Compound	Space group	System	Theory	Remark	Result
H-terminated Si0.5Ge0.5(100)-(2×1) with one H per dimer atom	-	etch step (*Ge)(*Si)(*SiH)GeH + Cl2(g) → (*Ge)(*SiH)GeHCl + *SiCl (Cl2 breaking the Ge-Si back bond), reacting Ge with initial Ge–H 1.54 Å, Ge–Si 2.40 and 2.46 Å and Ge–Ge 2.44 Å, 2.40 Å bond cleaved, 1.22 nm² supercell	RPBE//r²SCAN+rVV10	not checked against measurements; one random arrangement of the alloy	product energy minus the sum of the isolated reactant energies -1.10 eV
fluorinated (-111) surface of monoclinic HfO2 with 18.3 F atoms per nm²	-	surface F atom (bonded to Hf; 0.5 Å below the adsorbate-free surface's top heavy atom) beside intact adsorbed EtCOOH, θ = 0.76 nm⁻²	PBEsol ΔSCF on r²SCAN+rVV10 geometries	its lab check passed, but had no case like this; the surface is metastable, as it has a lower form; a bond of the surface opens	binding energy E_b of the fluorine 1s level with respect to the vacuum level of the surface without adsorbates (calibrated to one measured line) 691.08 eV
reaction Al(iPr-amd)(C2H5)2* → Al(C2H5)2* + iPr-amd* on Al-terminated Ni2Al3(10-11)	-	iPr-amd: N,N'-diisopropylacetamidinate	rev-vdW-DF2	this method missed its lab check; no saddle was found on the path	maximum energy along the proposed reaction path, relative to the adsorbed reactant 0.68 eV; apparent activation energy along the proposed path, relative to the reactant in the gas phase -1.08 eV
O vacancy with 2 N in place of 2 O beside it near the interface of amorphous HfO2 on monolayer WS2	-	1.1 Å from interface 1 on the amorphous HfO2 side	HSE06+D3(BJ)	one site in one model; this method missed its lab check	isotropic N-14 hyperfine coupling constant of the atom with the largest spin density, charge state +1 17.7 MHz
α-Al2O3	R-3c	Au on Al's site, net spin 1 μB at charge +1 and 2 μB at charge 0	HISS	such barriers missed their lab check, and real ones can be far lower	non-radiative hole-capture barrier by Marcus theory, starting from charge state 0 0.32 eV
RuSi	Pm-3m	Pd migration by the vacancy mechanism, on Ru's site, paired with a vacancy of Ru	PBEsol on r²SCAN geometries	not checked against measurements; may not be converged with the cell's size	solute–vacancy binding energy (positive = attractive) 0.35 eV
rutile germanium oxide	No. 136	vacancy-mediated W diffusion on the Ge sublattice, path: the lowest for long-range travel along one line, charge -2	DFT-PBEsol	not checked against measurements	ΔP_min, lowest principal value of the transition-state elastic dipole tensor less the orientational average of the ground-state one (P > 0 for expansion) 0.5 eV; middle principal value of the elastic dipole difference between the transition state and the orientational average of the ground state, positive for expansion 5.9 eV; highest principal value of the activation elastic dipole tensor (saddle point minus orientation-averaged ground state, positive for expansion) 26.6 eV
(110) face of bare tantalum	-	ordered monolayer of the sulfonic acid C6H6O3S (R-SO3H → RSO3* + ½ H2, R = phenyl), 5.21 molecules/nm², 2 per cell	rev-vdW-DF2	this kind of calculation missed its lab check; such changes were mostly too negative; a packing with broken molecules is lower, so the layer may not last	work-function modification Δϕ due to the coating -2.82 eV
the reaction Ir(C2H4)2(acac)* → Ir(C2H4)(acac)* + C2H4* on Ir(211) precovered with 2.2 B per nm²	-	1.82 nm² cell, acac: acetylacetonate	optB88-vdW//rev-vdW-DF2	the same calculation in rev-vdW-DF2 missed its lab check on clean surfaces' barriers; DFT didn't follow the whole path; the clean surface's value is doubtful	change in transition-state energy from the clean surface, with both energies relative to the gas 0.08 eV
beta-Ga2O3	C2/m	Li on Ga's site next to Si on Ga's site, in its lowest form at each charge	DFT-HSE06	the supercell may bias an open shell's anisotropy; not checked against measurements	ΔE_f (q = +1, E_F = E_VBM) at a hydrostatic volume change ΔV/V_0 = -1.5% -43 meV; ΔE_f (q = +1, E_F = E_VBM) at a hydrostatic volume change ΔV/V_0 = +1.5% 32 meV; E_form(ε_biax = -2%) − E_form(ε_biax = 0), (001) plane, q = +1, E_F = E_V -18 meV; E_form(ε_biax = +2%) − E_form(ε_biax = 0), (001) plane, q = +1, E_F = E_V 38 meV; change in defect formation energy at -1% strain under uniaxial stress along [100], charge state +1, Fermi level at the VBM 20 meV; change in defect formation energy at +1% strain under uniaxial stress along [100], charge state +1, Fermi level at the VBM -21 meV
the reaction AlCpI2* → AlCpI* + I* on Al/Cu-terminated η2-CuAl(001) (axes b < c < a)	-	-	rev-vdW-DF2	this method missed its lab check; the barrier may be too low, as DFT didn't follow the whole path	transition-state level on the energy profile, with the gas-phase reactant as zero -2.29 eV
amorphous InGaZnO4 with a low mass density of 5.24 g cm⁻³	-	O atom (bonded to 1 In, 1 Ga and 1 Zn; 3.94 Å from the defect) at interstitial H (charge +1; as a hydroxyl; nearest metals Zn at 2.5 Å, Zn at 2.6 Å, Ga at 3.3 Å, Zn at 3.4 Å and In at 3.4 Å)	DFT-r2SCAN	not checked against measurements; a learned potential made the glass; includes a lasting rearrangement of the glass; without the cell's charged background, about 0.2 eV higher per unit of positive charge; with the core hole its sign may differ	initial-state ΔBE(O 1s) vs. the O mean in the defect-free film 0.18 eV; initial-state oxygen 1s core-electron binding energy minus that of the same atom without the defect 0.05 eV
TiN/o-Hf0.5Zr0.5O2/TiN stack in short circuit ((001)-oriented Pca2_1 film, Ti-terminated (111) electrodes)	-	8-cation-plane film, ordered alloy, TiN (rock salt) strained in-plane to the film, abrupt interfaces, single domain, P referenced to cubic fluorite, Al replacing the metal in the electrode's interfacial plane at the top interface, P pointing away from the top interface	TASK on r²SCAN+rVV10 geometries	not checked against measurements; the film became distorted at an interface; the reference film became distorted at an interface	change in the top-interface n-type Schottky barrier height relative to the unmodified interface -0.08 eV
rhenium	No. 194	isolated [0001] nanowire with a diameter of 1.25 nm, made, 37 atoms per period	PBEsol on rescaled r²SCAN geometries	this method missed its lab check on elements' work functions	WF 4.63 eV
alpha-trisilicon tetranitride	-	Na_{Si} defect, Wyckoff 6c, CN = 4 (N), d_avg = 1.74 Å	DFT-HSE06	this charge state isn't settled	Na–N nearest-neighbour bond length for charge +1 2.30 angstrom; magnitude of the Na displacement from its lattice site for defect charge +1 2.26 angstrom
magnesium monoxide	-	Fe_{Mg} defect, charge -1, spin 3/2, about D2h symmetry, nucleus: Mg with 6 O at 2.00 to 2.11 Å, 4.22 Å from the atom with the most spin, mean of 4 alike	r²SCAN on HSE06 geometries	the isotropic part lacks core polarization	isotropic HFCC of magnesium-25 -0.84 MHz; anisotropic ²⁵Mg hyperfine coupling constant b (A∥ = a + 2b) -0.10 MHz
aqueous reaction [Pb(H2PO4)(H2O)4]+ + H2O ⇄ [Pb(HPO4)(H2O)5] + H+	-	ligand, in any protonation state: phosphate	PBE0-D3(BJ)/SMD//B3LYP-D4 with 12 explicit outer waters	the same calculation in ωB97M-V/SMD missed its lab check; the method's mean absolute error on like measurements is 2.2 log units	pK_a at 25 °C 0.7
SiO2 (amorphous, ordinary density, from bond switching)	-	one Cl2 molecule, lowest-energy site in one cell, centered 3.1 Å from the nearest atom of the pristine glass, shortest contact Cl–O 2.68 Å	r²SCAN on r²SCAN+rVV10 geometries	not checked against measurements; the glass is a bond-switching model	dissolution energy (referenced to the free gas, negative if favorable) -0.19 eV
amorphous In-Ga oxide (In:Ga = 3:1)	-	In atom (bonded to 6 O; 2.94 Å from the defect) at an O vacancy (charge +2; the missing O was bonded to 2 In and 1 Ga; nearest metals Ga at 2.3 Å, In at 2.5 Å, In at 2.5 Å, Ga at 2.6 Å and In at 2.9 Å)	DFT-r2SCAN	such values missed their lab check, which had only other elements; a learned potential made the glass	quadrupole coupling constant C_Q of ¹¹⁵In 234 MHz; asymmetry parameter of the nuclear quadrupole interaction 0.60
the reaction Ni(CO)* → Ni* + CO* on Al/Ni-terminated NiAl(110) precovered with 4.3 Al(CH3) per nm²	-	0.94 nm² cell	r²SCAN+rVV10//rev-vdW-DF2	the same calculation in rev-vdW-DF2 missed its lab check on clean surfaces' barriers; the barrier may be too high, as the path starts above the reactants' lowest state	activation energy from the adsorbed reactant 2.01 eV; activation barrier for the back reaction starting from separately adsorbed products 1.29 eV; change in transition-state energy from the clean surface, with both energies relative to the gas -0.57 eV
oxidation of the Si-Si bond in the SiH3-SiH3 cluster (a model for silicon) by Cl2 in aqueous medium	-	one-step oxidation, [etchant] = 1 M, 3 extra explicit H2O	ωB97M-V/C-PCM//B3LYP-D4	this method missed its lab check	G(reactant complex) − G(separated reactants) at 25 °C 35.2 kJ/mol; Gibbs energy of the transition state relative to the separated reactants (Si-O forms, Si-Cl forms, Si-Si breaks, Cl-Cl breaks and 2 H transfers, 25 °C) 101.3 kJ/mol; free energy of the product complex with respect to the isolated reactants at 25 °C -354.1 kJ/mol
a single Co adatom on Au(111) under 3% of biaxial tension	-	-	transition-state theory on PBEsol with r²SCAN+rVV10's prefactor	not checked against measurements; only a scale, as the barrier is under 3 kT	adatom hop rate per path along the easy diffusion direction at 250 °C 2.9e+11 s⁻¹; adatom hop rate per path along the easy diffusion direction at 400 °C 5.1e+11 s⁻¹
the aqueous cleavage of the Si-N bond of Si(NHSiH3)2(NH2)-NH2 (a cluster model of silicon nitride) by H3PO4	-	3 further explicit waters, etchant at 1 mol/L, an alternative to the lowest path found, associative path	LC-ωPBE-D3(BJ)/SMD//B3LYP-D4	this method missed its lab check; ωB97M-V's Si-N barriers are far below those from measured etch rates	free energy of activation ΔG_act (25 °C, max. rise from reactants or any prior minimum) 20.4 kJ/mol
elementary step SiH2(CH3)2* + * → SiH(CH3)2* + H* on Ni(111)	-	-	RPBE//rev-vdW-DF2	it probably has a faster way to split; no saddle was found on the path; the reactant is unbound in this method, so this means little	maximum energy along the proposed reaction path, relative to the adsorbed reactant 0.01 eV
GaP (F-43m) with O on 3.12% of the P sites (7.7×10²⁰ cm⁻³)	-	periodic array of neutral dopants, at the undoped r2SCAN lattice, no spin-orbit coupling	LAK on r²SCAN geometries	not checked against measurements; one dopant per cell can't show mixed charge states	ratio of free-carrier concentration in the host bands to dopant concentration 0.00
Nb(CH3)3Cl2···Al(CH3)2Cl product complex formed by gas-phase ligand exchange between Nb(CH3)2Cl3 and Al(CH3)3	-	multiplicity = 1	ωB97X-D3(BJ)	-	Al–Cl distance (bond formed in the reaction) 2.26 angstrom; Mayer bond order of the Al–Cl bond formed in the reaction 0.66
free-standing (101) slab of tetragonal (P42/nmc) ZrO2 with 6 cation layers	-	indexing cell 3.6 × 3.6 × 5.2 Å, adsorbates: none, defects per 45 Å² cell: 2 Lu_Zr and 1 V_O, dopant location: middle layers	r²SCAN+rVV10	not checked against measurements; the doped film is only metastable; the k-mesh can miss a band edge; 4f levels left out	ionisation energy (mean of both faces) 7.14 eV; electron affinity averaged over both surfaces 2.83 eV; computed bandgap (counting any surface states) 4.3 eV
fluorinated wurtzite ZnO(10-10), with 11.9 F per nm²	-	ligand transfer F* + B(OCH3)3 → OCH3* + BF(OCH3)2, which hands OCH3 to a top Zn atom (originally bonded to 4 F and 1 O), 1.34 nm² cell	rev-vdW-DF2//r²SCAN+rVV10	not checked against measurements; the surface is metastable, as it has a lower form	reactant adsorption energy before reaction (negative means binding) -1.07 eV; ΔE_rxn (separated reactants → separated products) -0.23 eV; energy change from the separated reactants to the products as adsorbed, desorption not included -0.31 eV; product desorption energy 0.08 eV
wurtzite GaN	P63mc	Zn on Ga's site next to a vacancy of N, charge +1, spin 1/2, about Cs symmetry, nucleus: Ga with 3 N at 1.89 Å, 3.51 Å from the atom with the most spin	r²SCAN on HSE06 geometries	this charge is never the stable one; the isotropic part lacks core polarization; in a test radical the isotropic part was over 25% off the all-electron value	A_iso(⁶⁹Ga) 33.2 MHz; axial hyperfine coupling constant b of ⁶⁹Ga (with A∥ = a + 2b) 24.9 MHz
the reaction BHOC(CH3)(CHC(CH3)(O))* → BOC(CH3)(CHC(CH3)(O))* + H* on Rh(100)	-	-	optB88-vdW//rev-vdW-DF2	not checked against measurements; a bond is so stretched that an adsorbate may be little more than its pieces	reaction energy relative to isolated adsorbed species, without coadsorbate interactions -0.87 eV
gaseous Te(NH2)(NEtMe)	-	name: amido(ethylmethylamido)tellurium	G0W0@ωB97X-D3(BJ)//ωB97X-D3(BJ)	not checked against measurements	negative of the energy of occupied level 14 relative to vacuum, counted from the highest, degenerate levels grouped 20.5 eV; negative of the energy of occupied level 15 relative to vacuum, counted from the highest, degenerate levels grouped 21.5 eV; negative of the energy of occupied level 16 relative to vacuum, counted from the highest, degenerate levels grouped 24.0 eV; negative of the energy of occupied level 17 relative to vacuum, counted from the highest, degenerate levels grouped 26.5 eV; negative of the energy of occupied level 18 relative to vacuum, counted from the highest, degenerate levels grouped 27.7 eV
protolysis transition state (NbF5 + CH3C(O)OH → Nb(CH3C(O)O)F4 + HF, gas phase)	-	S = 0 pathway	ωB97X-D3(BJ)	-	interatomic distance R(Nb-F) of the cleaving bond 2.32 angstrom; Mayer bond order of the scissile niobium–fluorine bond 0.30; interatomic distance R(H-O) of the cleaving bond 1.53 angstrom; Mayer bond order of the scissile hydrogen–oxygen bond 0.11; length of the forming Nb–O bond 2.11 angstrom; Nb–O Mayer bond order (forming bond) 0.87